DFT results

Formula	Space group	Case	Theory	Remark	Result
amorphous InGaZnO4 with 6.9 OH per nm²	-	band of the rock of CH3 bonded to C (the 2nd highest in wavenumber of 3 such; 2 modes per cell) at the reacting site before the step O-SiH2(NHtBu)* + H2O → O-SiH2(OH)* + tBuNH2 (earlier: SiH2(NHtBu)2 binds at O-H and loses NHtBu as tBuNH2), 1.2 nm² cell	DFT-PBEsol	not checked against measurements; one small patch, and a learned potential made the glass	infrared intensity (per cell, field normal to the surface) 1.5 km/mol
amorphous In-Ga-Zn oxide (In:Ga:Zn = 1:1:2)	-	O atom (bonded to 2 In and 1 Zn; to 2 In and 2 Zn without the defect; 2.91 Å from the defect) at an O vacancy holding one H (charge -1; as H on metal; the missing O was bonded to 1 In, 1 Ga and 2 Zn; nearest metals In at 1.6 Å, Ga at 1.6 Å, Zn at 2.5 Å, Ga at 2.9 Å and Zn at 2.9 Å)	DFT (r2SCAN)	not checked against measurements; a learned potential made the glass; metals trap two of the electrons, and in HSE06 such forms are almost never as stable as charge +1; without the cell's charged background, about 0.2 eV higher per unit of positive charge; with the core hole its sign may differ	initial-state O 1s binding-energy shift (relative to its element's mean in the defect-free film) -0.37 eV; initial-state O 1s binding-energy shift (relative to the same atom without the defect) -0.43 eV
wurtzite Al₀.₇₅Sc₀.₂₅N:O with 6.25% anion-site substitution and 2.08% of cation sites vacant for charge compensation	-	film orientation (0001), biaxial strain +1%, one Al₃₅Sc₁₂N₄₅O₃ SQS, switching path: uniform, via layered hexagonal	r2SCAN+rVV10	-	volume per cation site (at the transition state) 20.23 Å³; c/a ratio (at the transition state) 1.357; calculated band gap (at the transition state) 2.27 eV
gaseous IrF4I2	-	-	ωB97X-D3(BJ)	a species has a lower, rearranged form	dipole moment 0.02 D
monoclinic P21/c ZrO₂ with 12.5% cation-site Sc doping and 3.12% of O sites vacant for charge compensation	-	Zr₂₈Sc₄O₆₂ SQS supercell, one configuration, matched to the polar phase's (001) plane at 0% biaxial strain, own lowest-energy orientation	DFT-PBEsol	not checked against measurements	shortest edge of the pseudocubic cell 5.053 Å; middle edge of the pseudocubic cell 5.218 Å; longest edge of the pseudocubic cell 5.300 Å
reaction Al(CH3CH(CH2)CH3)(EtCp)* → Al(EtCp)* + CH3CH(CH2)CH3* on Al-terminated NiAl(100)	-	-	harmonic transition-state theory on rev-vdW-DF2	this method missed its lab check on barriers; an adsorbate's ring lies on the surface, and has nearly left its metal	log10 of the forward rate constant in s⁻¹ (200 °C) 6.0; log10 of the forward rate constant in s⁻¹ (300 °C) 7.1; log10 of the forward rate constant in s⁻¹ (400 °C) 7.9; log10 of the backward rate constant in s⁻¹ (300 °C, per site at unit coverages) 4.1
4H-SiC	-	Fᵢ–Si_C center, 4H polytype, charge +1, on the C site with 4 Si at 1.89 Å, atom: C with 5 Si at 1.92 to 2.38 Å, 4.0 Å from the defect	r2SCAN ΔSCF	such values missed their lab check	core-level C 1s binding-energy shift (relative to the same site in the perfect crystal) 0.76 eV; core-level C 1s binding-energy shift (relative to the mean over C's sites in the perfect crystal) 0.78 eV; initial-state part of the C 1s shift (relative to the same site in the perfect crystal) 0.88 eV; final-state (screening) part of the C 1s shift (relative to the same site in the perfect crystal) -0.12 eV
diamond(100)-(2×1):H, one H per dimer carbon atom	-	etch step (*C)2(*CH)CH + NF2(g) → (*C)2(*CH)C• + NHF2(g) (NF2• taking H), periodic slab with a lateral area of 1.01 nm²	HSE06-D3(BJ)//r2SCAN+rVV10 with a ωB97M-V cluster correction	r2SCAN+rVV10 missed its lab check on barriers; semilocal DFT tends to lower or remove radicals' barriers	activation barrier (from the adsorbed state) 1.15 eV; transition-state energy (relative to the separated reactants) 1.06 eV; overall barrier (largest rise from any state to a later one, desorption included) 1.43 eV
amorphous In-Ga oxide (In:Ga = 1:1)	-	O atom (bonded to 2 In and 1 Ga; 2.38 Å from the defect) at interstitial H (charge -1; as H on metal; nearest metals Ga at 1.7 Å, In at 1.9 Å, Ga at 2.9 Å, Ga at 3.0 Å and In at 3.5 Å)	HSE06 on r2SCAN geometries	such values missed their lab check; a learned potential made the glass; usually not the lowest form at this charge	quadrupole coupling C_Q of ¹⁷O 3.11 MHz
the gas-phase dissociative electron attachment e⁻ + Cr(CO)4(SMe2) → Cr(CO)4⁻ + Me2S	-	-	PBE0-D3(BJ)//ωB97X-D3(BJ)	not checked against measurements	thermochemical threshold energy at 0 K -0.24 eV
beta-Si₃N₄ (0001) (clean surface)	-	C atom (bonded to H, 2 C and Co; one of 5 alike) of intact adsorbed CoCp(CO)2, coverage = 0.67/nm2	PBEsol ΔSCF on r2SCAN+rVV10 geometries	its lab check passed, but had no case like this; the surface is metastable, as it has a lower form	core-level C 1s binding energy (from the vacuum level of the adsorbate-free surface, calibrated to one measured line) 290.45 eV
elementary step Ti(C₆H₆)₂* → Ti(C₆H₆)* + C₆H₆* on the Si-terminated C54-TiSi₂(111) slab bearing 5.5 I per nm²	-	simulation cell of 1.82 nm² in the surface plane	harmonic transition-state theory on rev-vdW-DF2	this method missed its lab check on clean surfaces' barriers; DFT didn't follow the whole path; may be too fast, as any rise to the separated fragments isn't counted	log10 of the forward rate constant in s⁻¹ (200 °C) 9.3; log10 of the forward rate constant in s⁻¹ (300 °C) 9.9; log10 of the forward rate constant in s⁻¹ (400 °C) 10.4; log10 of the reaction probability per collision from the gas (300 °C, if the layer doesn't block it) 0.0
hydroxylated monoclinic HfO2(-111), with 2.3 terminal OH, 2.3 bridging OH and 2.3 H2O per nm²	-	surface Hf atom (bonded to 6 O; 2.3 Å below the adsorbate-free surface's top heavy atom) beside intact adsorbed Hf(NEtMe)4, coverage 0.76 per nm²	HSE06 ΔSCF on r2SCAN+rVV10 geometries	its lab check passed, but had no case like this; at best metastable, as a reacted form is lower; a bond of the surface opens; less sure for a transition metal in a compound	core-level Hf 4f7/2 binding-energy shift (relative to the substrate's own line) 0.06 eV
ordered Hf₀.₅Zr₀.₅O₂	Pc	Y_Zr–N_O center, ordered alloy, ground-state structure in each charge state	hybrid DFT (HSE06)	the supercell may bias an open shell's anisotropy; not checked against measurements	lowest principal value of the elastic dipole (positive if it expands the crystal) (charge +1, Fermi level at the valence band top) 7.9 eV; middle principal value of the elastic dipole (positive if it expands the crystal) (charge +1, Fermi level at the valence band top) 15.5 eV; highest principal value of the elastic dipole (positive if it expands the crystal) (charge +1, Fermi level at the valence band top) 23.6 eV
Ge-substituted AlAs (F-43m, 1.56% Ge occupancy on the Al site, 3.4×10²⁰ cm⁻³)	-	periodic arrangement of neutral dopant atoms, cell size and shape as in the undoped r2SCAN bulk	DFT (r2SCAN)	not checked against measurements	mean linear lattice strain if the cell were freed 0.054 %; linear lattice strain per dopant density 1.58 Å³; calculated change in the band gap from the dopants' lattice strain alone 0.002 eV
amorphous 3:2:1 indium-gallium-zinc oxide	-	O atom (bonded to 1 In, 1 Ga and 1 Zn; 3.52 Å from the defect) at an O vacancy holding one H (charge +1; as H on metal; the missing O was bonded to 3 In; nearest metals In at 2.0 Å, In at 2.5 Å, In at 3.2 Å, In at 3.3 Å and Ga at 3.5 Å)	HSE06 on r2SCAN geometries	such values missed their lab check; a learned potential made the glass	quadrupole coupling C_Q of ¹⁷O 5.09 MHz
the fifth transition state in the aqueous cleavage of the Si-O bond of SiF3-OSn(OH)3 (a cluster model of a silicate of Sn) by HF2⁻	-	3 further explicit waters, etchant at 1 mol/L, associative path; at this point: Si-O breaks	B3LYP-D4/C-PCM	-	Si-O distance (bond to the leaving group) 2.896 Å; magnitude of the imaginary frequency 82 cm-1
amorphous In-Zn oxide (In:Zn = 2:1)	-	O atom (bonded to 3 In; to 3 In and 1 Zn without the defect; 3.60 Å from the defect) at two interstitial H from a split H2 (charge 0; as one H on metal and a hydroxyl; the metals nearest to either H are Zn at 1.6 Å, Zn at 1.7 Å, In at 2.6 Å, Zn at 2.6 Å and In at 2.6 Å)	LAK on r2SCAN geometries	such values missed their lab check; a learned potential made the glass	quadrupole coupling C_Q of ¹⁷O 3.90 MHz
OCHCH₂CO* dissociation to CHCH₂CO* + O* at the (100) surface of iridium	-	-	rev-vdW-DF2	-	C-O distance in the transition state (breaking bond) 2.06 Å; magnitude of the transition state's imaginary frequency (rigid slab) 358 cm-1; net Bader charge on the adsorbate in the transition state -0.91 e; zero-point correction to the forward barrier -0.05 eV
clean Ru(0001)	-	band of the antisymmetric C-H stretch of CH2 bonded to C and Ru (one mode per cell) at the reacting site after the step Pt(MeCp)Me3 → C9H15Pt* + H* (Pt(MeCp)Me3 dissociates at a C-H bond of the ring's methyl), lateral cell size 1.0 nm²	rev-vdW-DF2	not checked against measurements; the product may have lower forms	infrared intensity (per cell, field normal to the surface) 0.0 km/mol
NbAs	I41md	(001) surface, NbAs-type structure, 17.6 Å slab, relaxed in the 1×1 cell, cut between atomic planes 1.97 Å apart, with Nb outermost on one side and As on the other, on the side cut with Nb outermost, for the outermost As atom	DFT (r2SCAN)	r2SCAN probably overstates the clean faces' magnetism; the clean faces are a reconstruction, which may need heat to form	outward displacement from the bulk site 0.79 Å; lateral displacement from the bulk site 1.73 Å; Bader charge -0.98 e; shortest As-Nb distance 2.642 Å
amorphous 2:3:1 indium-gallium-zinc oxide	-	O atom (bonded to 1 In, 1 Ga and 1 Zn; 2.59 Å from the defect) at an O vacancy (charge 0; the missing O was bonded to 2 In and 2 Ga; nearest metals Ga at 1.6 Å, In at 2.0 Å, In at 2.2 Å, Ga at 2.2 Å and Zn at 3.5 Å)	DFT (r2SCAN)	such values missed their lab check; a learned potential made the glass	quadrupole coupling C_Q of ¹⁷O 2.60 MHz; field-gradient asymmetry η 0.65
MgO	Fm-3m	Zr on Mg's site, charge +1, 1 unpaired electron, no free-carrier scattering, 1e20 defects/cm³	PBEsol (partly with r2SCAN force constants) + T-matrix and Boltzmann transport	the same calculation in r2SCAN missed its lab check on dopants that give free carriers; the defect's scattering is probably a little low; leaves out scattering by the defect's spin or reorientation; sensitive to a small gap between the defect's levels	mean phonon-defect scattering rate (2 THz) 1.2 ns⁻¹; mean phonon-defect scattering rate (3 THz) 7.1 ns⁻¹; mean phonon-defect scattering rate (4 THz) 40 ns⁻¹; mean phonon-defect scattering rate (6 THz) 170 ns⁻¹; mean phonon-defect scattering rate (8 THz) 90 ns⁻¹; mean phonon-defect scattering rate (12 THz) 170 ns⁻¹
H₃O⁺-mediated In–P bond hydrolysis in In(OH)₂(H₂O)–PH₂ (InP cluster model) in aqueous solution	-	cluster-continuum, 1 added explicit waters, etchant at 1 M, hydrolysis path	PBE0-D3(BJ)/SMD//B3LYP-D4	this method missed its lab check; the metal has fewer neighbors than in many solids, so may react far more easily than its film; the metal may hold too few waters; with so few waters the barrier may be far off; ωB97M-V's barriers on metals are below measured ones	Gibbs energy barrier at 25 °C (largest rise from the reactants or any minimum reached first) 91.9 kJ/mol; log10 of the Eyring rate per bond in s⁻¹ (25 °C, 1 mol/L of etchant) -3.3